Compound, Space group, Theory, Result
MnNiAs2, Pmn21, r2SCAN meta-GGA, electric field gradient (EFG) Vzz at manganese nuclei 2.58 ×10²¹ V/m²; asymmetry parameter of the electric field gradient at Mn 0.86; unsigned quadrupole coupling constant (QCC) of Mn 20.6 MHz; highest NQR transition frequency for Mn 5.56 MHz; electric field gradient (EFG) Vzz at nickel nuclei -1.56 ×10²¹ V/m²; asymmetry parameter of the electric field gradient at Ni 0.17
BaSrZnAl, R3m, r2SCAN+rVV10, volume-normalised absorption cross-section of a small spherical particle in water over 400–700 nm 43 μm²/μm³; volume-normalised absorption cross-section of a small spherical particle in water over 700–1350 nm 6.6 μm²/μm³
PuGa2Br5, No. 69, r2SCAN+rVV10, calculated VBM–CBM gap 0.00 eV
C14H12Ag2N8S2, No. 41, r2SCAN+rVV10, average QTAIM charge of Ag 0.57 e; average QTAIM charge of C 0.49 e; average QTAIM charge of N -1.18 e; average QTAIM charge of H 0.09 e; average QTAIM charge of S 0.18 e